Simulation summary

With optB88-vdW, we obtain for Rb₂LaAgI₆ [P3̄m1] a calculated band gap of 2.24 eV. Calculations on CdZnGe [Cmcm] with r2SCAN (remark: doubtful: it relaxed to a cell whose proportions differ from the given one's by over 8%; without LO-TO splitting) yield a highest zone-center phonon of 252 cm⁻¹.